{"formula": "Br5 Na2 Tl3", "case": "slab cut parallel to the (100) plane, thickness: approx. 13 Å, indexing: ordered cell, substitution: Ag for outermost Tl", "xc": "HSE", "computed smallest direct gap [eV]": 3.684}
{"formula": "ordered In0.5Ga0.5Sb", "sg": "Pmc21", "case": "(110)-oriented surface, 11.6 Å slab", "xc": "HISS", "computed smallest direct gap [eV]": 1.381, "experiment": "bulk In0.5Ga0.5Sb (alloy, F-43m): band gap = 0.34 eV"}